First-principles data

Compound, Symmetry, Functional, Remark, Energy of mixing from Sr2Ni2GeSi and Sr2Cu2GeSi in the P4mm structure [meV/atom]
Sr4CuNi3Ge2Si2, Fmm2, DFT-PBEsol, doubtful: the cell and its end members may not have kept one structure, 7.504